Q: What does LAK on r2SCAN geometries give for an In atom (bonded to 5 O; to 6 O without the defect; 2.19 Å from the defect) at an O vacancy (charge 0; the missing O was bonded to 2 In and 3 Zn; nearest metals Zn at 2.0 Å, In at 2.0 Å, Zn at 2.1 Å, In at 2.2 Å and Zn at 2.5 Å) in amorphous In-Zn oxide (In:Zn = 1:2) (remark: such values missed their lab check, which had only other elements; a learned potential made the glass; it may ionize in a larger cell; the sign means little, as η is near 1)?
A: The quadrupole coupling constant C_Q of ¹¹⁵In is 216 MHz.

Q: What does LAK on r2SCAN geometries give for an In atom (bonded to 6 O; 2.60 Å from the defect) at interstitial H (charge -1; as a hydroxyl; nearest metals In at 2.6 Å, In at 2.8 Å, Zn at 2.8 Å, In at 2.9 Å and Zn at 3.0 Å) in amorphous In-Ga-Zn oxide (In:Ga:Zn = 4:2:3) (remark: such values missed their lab check, which had only other elements; a learned potential made the glass; it may ionize in a larger cell; metals trap two of the electrons, and in HSE06 such forms are almost never as stable as charge +1)?
A: The quadrupole coupling constant C_Q of ¹¹⁵In is 194 MHz.

Task: estimate the HSE06 on r2SCAN geometries result for an In atom (bonded to 4 O and 1 H; to 5 O without the defect; 1.90 Å from the defect) at an O vacancy holding one H (charge +1; as H on metal; the missing O was bonded to 2 In and 2 Zn; nearest metals Zn at 1.8 Å, In at 2.1 Å, In at 2.5 Å, Zn at 2.6 Å and In at 3.1 Å) in a-InGaZnO (In:Ga:Zn = 3:1:2) (remark: such values missed their lab check, which had only other elements; a learned potential made the glass).
Answer: quadrupole coupling constant C_Q of ¹¹⁵In -104 MHz

Task: estimate the LAK on r2SCAN geometries result for an In atom (bonded to 5 O; to 6 O without the defect; 3.66 Å from the defect) at interstitial H (charge -1; as H on metal; nearest metals In at 1.8 Å, Ga at 2.0 Å, Ga at 2.6 Å, Zn at 2.8 Å and In at 3.4 Å) in a-InGaZnO (In:Ga:Zn = 5:1:3) (remark: such values missed their lab check, which had only other elements; a learned potential made the glass; usually not the lowest form at this charge; the sign means little, as η is near 1).
Answer: quadrupole coupling constant C_Q of ¹¹⁵In -165 MHz

Q: What does LAK on r2SCAN geometries give for an In atom (bonded to 5 O at 2.07 to 2.24 Å) in a-InGaZnO (In:Ga:Zn = 1:1:2) (pristine, quenched model 3) (remark: such values missed their lab check, which had only other elements; a learned potential made the glass)?
A: The quadrupole coupling constant C_Q of ¹¹⁵In is -215 MHz.

Task: estimate the LAK on r2SCAN geometries result for an In atom (bonded to 6 O; 2.93 Å from the defect) at interstitial H (charge +1; as a hydroxyl; nearest metals Zn at 2.3 Å, In at 2.6 Å, Ga at 2.7 Å, In at 2.7 Å and In at 2.9 Å) in amorphous In-Ga-Zn oxide (In:Ga:Zn = 4:1:1) (remark: such values missed their lab check, which had only other elements; a learned potential made the glass; includes a lasting rearrangement of the glass).
Answer: quadrupole coupling constant C_Q of ¹¹⁵In -231 MHz

Task: estimate the LAK on r2SCAN geometries result for an In atom (bonded to 6 O; to 5 O without the defect; 2.75 Å from the defect) at an O vacancy holding two H (charge +2; as one H on metal and a hydroxyl; the missing O was bonded to 2 In and 1 Ga; nearest metals Ga at 1.9 Å, In at 2.3 Å, In at 2.3 Å, Ga at 3.6 Å and In at 3.7 Å) in amorphous ternary oxide containing indium and gallium in a mole ratio of 1 to 1 (remark: such values missed their lab check, which had only other elements; a learned potential made the glass).
Answer: quadrupole coupling constant C_Q of ¹¹⁵In 315 MHz

Q: What does HSE06 on r2SCAN geometries give for an In atom (bonded to 6 O at 2.10 to 2.55 Å) in amorphous InGaZnO4 of low density (5.53 g/cm³) (defect-free, quenched sample 1) (remark: such values missed their lab check, which had only other elements; a learned potential made the glass)?
A: The quadrupole coupling constant C_Q of ¹¹⁵In is 240 MHz.

Task: estimate the HSE06 on r2SCAN geometries result for an In atom (bonded to 5 O at 2.10 to 2.28 Å) in amorphous In-Zn oxide (In:Zn = 2:1) (defect-free, quenched sample 1) (remark: such values missed their lab check, which had only other elements; a learned potential made the glass).
Answer: quadrupole coupling constant C_Q of ¹¹⁵In 307 MHz

Task: estimate the HSE06 on r2SCAN geometries result for an In atom (bonded to 5 O; 2.97 Å from the defect) at an O vacancy holding two H (charge 0; as two H on metals; the missing O was bonded to 4 In and 1 Zn; nearest metals Zn at 1.7 Å, In at 2.4 Å, In at 2.6 Å, In at 2.7 Å and In at 2.7 Å) in amorphous ternary oxide containing indium and zinc in a mole ratio of 5 to 1 (remark: such values missed their lab check, which had only other elements; a learned potential made the glass).
Answer: quadrupole coupling constant C_Q of ¹¹⁵In -290 MHz

Q: What does HSE06 on r2SCAN geometries give for an In atom (bonded to 6 O; 3.68 Å from the defect) at an O vacancy (charge 0; the missing O was bonded to 2 In and 1 Ga; nearest metals Ga at 1.6 Å, In at 2.0 Å, In at 2.6 Å, In at 2.9 Å and In at 3.7 Å) in amorphous ternary oxide containing indium and gallium in a mole ratio of 3 to 1 (remark: such values missed their lab check, which had only other elements; a learned potential made the glass)?
A: The quadrupole coupling constant C_Q of ¹¹⁵In is 232 MHz.

Task: estimate the LAK on r2SCAN geometries result for an In atom (bonded to 5 O; 2.51 Å from the defect) at interstitial H (charge +1; as a hydroxyl; nearest metals In at 2.5 Å, In at 2.7 Å, In at 2.8 Å, Zn at 2.8 Å and In at 2.9 Å) in a-InGaZnO (In:Ga:Zn = 2:1:2) (remark: such values missed their lab check, which had only other elements; a learned potential made the glass; includes a lasting rearrangement of the glass).
Answer: quadrupole coupling constant C_Q of ¹¹⁵In 205 MHz

Task: estimate the HSE06 on r2SCAN geometries result for an In atom (bonded to 6 O; 2.81 Å from the defect) at interstitial H (charge +1; as a hydroxyl; nearest metals Ga at 2.6 Å, In at 2.6 Å, Ga at 2.7 Å, In at 2.8 Å and In at 3.0 Å) in a-InGaZnO (In:Ga:Zn = 2:3:1) (remark: such values missed their lab check, which had only other elements; a learned potential made the glass).
Answer: quadrupole coupling constant C_Q of ¹¹⁵In 360 MHz

Q: What does DFT-r2SCAN give for an In atom (bonded to 5 O; 3.41 Å from the defect) at interstitial H (charge +1; as a hydroxyl; nearest metals In at 2.6 Å, In at 2.7 Å, In at 2.8 Å, In at 2.9 Å and In at 3.1 Å) in amorphous In2O3 (remark: such values missed their lab check, which had only other elements; a learned potential made the glass)?
A: The quadrupole coupling constant C_Q of ¹¹⁵In is -142 MHz and the ηQ is 0.67.

Task: estimate the LAK on r2SCAN geometries result for an In atom (bonded to 6 O; 2.99 Å from the defect) at an O vacancy holding two H (charge +2; as one H on metal and a hydroxyl; the missing O was bonded to 1 In, 1 Ga and 2 Zn; nearest metals In at 1.8 Å, Zn at 2.0 Å, Zn at 2.2 Å, Ga at 2.4 Å and Zn at 3.6 Å) in a-InGaZnO (In:Ga:Zn = 2:1:1) (remark: such values missed their lab check, which had only other elements; a learned potential made the glass).
Answer: quadrupole coupling constant C_Q of ¹¹⁵In 143 MHz

Task: estimate the DFT-r2SCAN result for an In atom (bonded to 5 O and 1 H; to 6 O without the defect; 1.79 Å from the defect) at an O vacancy holding one H (charge -1; as H on metal; the missing O was bonded to 2 In and 2 Ga; nearest metals In at 2.0 Å, In at 2.3 Å, Ga at 2.3 Å, Ga at 2.3 Å and In at 2.9 Å) in a-InGaZnO (In:Ga:Zn = 3:2:1) (remark: such values missed their lab check, which had only other elements; a learned potential made the glass; it may ionize in a larger cell; metals trap two of the electrons, and in HSE06 such forms are almost never as stable as charge +1).
Answer: quadrupole coupling constant C_Q of ¹¹⁵In -160 MHz and ηQ 0.82

Q: What does r2SCAN with semicore states give for an In atom (bonded to 5 O at 2.09 to 2.32 Å) in amorphous ternary oxide containing indium and zinc in a mole ratio of 1 to 3 (pristine, quenched model 2) (remark: such values missed their lab check, which had only other elements; a learned potential made the glass)?
A: The quadrupole coupling constant C_Q of ¹¹⁵In is -253 MHz.

Q: What does LAK on r2SCAN geometries give for an In atom (bonded to 6 O at 2.10 to 2.32 Å) in amorphous In-Ga oxide (In:Ga = 1:5) (defect-free, quenched sample 2) (remark: such values missed their lab check, which had only other elements; a learned potential made the glass)?
A: The quadrupole coupling constant C_Q of ¹¹⁵In is 213 MHz.

Task: estimate the LAK on r2SCAN geometries result for an In atom (bonded to 6 O; 3.69 Å from the defect) at interstitial H (charge -1; as a hydroxyl; nearest metals In at 2.6 Å, Ga at 2.7 Å, In at 2.7 Å, In at 3.1 Å and Zn at 3.2 Å) in amorphous In-Ga-Zn oxide (In:Ga:Zn = 10:1:1) (remark: such values missed their lab check, which had only other elements; a learned potential made the glass; metals trap two of the electrons, and in HSE06 such forms are almost never as stable as charge +1; includes a lasting rearrangement of the glass).
Answer: quadrupole coupling constant C_Q of ¹¹⁵In 125 MHz

Task: estimate the HSE06 on r2SCAN geometries result for an In atom (bonded to 5 O; 2.80 Å from the defect) at interstitial H (charge -1; as a hydroxyl; nearest metals Zn at 2.3 Å, Zn at 2.4 Å, Zn at 2.4 Å, Zn at 2.5 Å and In at 2.8 Å) in amorphous ternary oxide containing indium and zinc in a mole ratio of 1 to 5 (remark: such values missed their lab check, which had only other elements; a learned potential made the glass; it may ionize in a larger cell; metals trap two of the electrons, and in HSE06 such forms are almost never as stable as charge +1).
Answer: quadrupole coupling constant C_Q of ¹¹⁵In 113 MHz

Q: What does DFT-r2SCAN give for an In atom (bonded to 5 O; 3.76 Å from the defect) at interstitial H (charge +1; as a hydroxyl; nearest metals Zn at 2.2 Å, Zn at 2.5 Å, In at 2.6 Å, In at 2.7 Å and Ga at 2.9 Å) in amorphous In-Ga-Zn oxide (In:Ga:Zn = 5:1:6) (remark: such values missed their lab check, which had only other elements; a learned potential made the glass; the sign means little, as η is near 1)?
A: The quadrupole coupling constant C_Q of ¹¹⁵In is 175 MHz and the ηQ is 0.92.

Q: What does HSE06 on r2SCAN geometries give for an In atom (bonded to 5 O and 1 H; to 6 O without the defect; 2.05 Å from the defect) at an O vacancy holding one H (charge +1; as H on metal; the missing O was bonded to 2 In, 1 Ga and 1 Zn; nearest metals In at 1.8 Å, Zn at 2.2 Å, Ga at 2.2 Å, In at 2.5 Å and Zn at 3.4 Å) in a-InGaZnO (In:Ga:Zn = 1:3:6) (remark: such values missed their lab check, which had only other elements; a learned potential made the glass; includes a lasting rearrangement of the glass)?
A: The quadrupole coupling constant C_Q of ¹¹⁵In is -210 MHz.

Task: estimate the HSE06 on r2SCAN geometries result for an In atom (bonded to 6 O; to 5 O without the defect; 2.92 Å from the defect) at interstitial H (charge +1; as a hydroxyl; nearest metals Ga at 2.3 Å, Zn at 2.7 Å, In at 2.7 Å, Ga at 2.9 Å and In at 2.9 Å) in amorphous In-Ga-Zn oxide (In:Ga:Zn = 1:3:2) (remark: such values missed their lab check, which had only other elements; a learned potential made the glass).
Answer: quadrupole coupling constant C_Q of ¹¹⁵In 277 MHz